## Fe8Co5Pd3 (space group Cmm2), +3% biaxial strain in the (001) plane, other dimensions held
EAM (force field) results
remark: doubtful: it relaxed to a cell whose proportions differ from the given one's by over 8%
energy relative to the unstrained cell: 25.79 meV/atom
mean in-plane stress, positive in tension: 10.58 GPa

## Zr₃NiSi₄ (space group Pm, No. 6), lattice parameters set to Zr₃TiSi₄ values
PBEsol results
computed band gap: 0.00 eV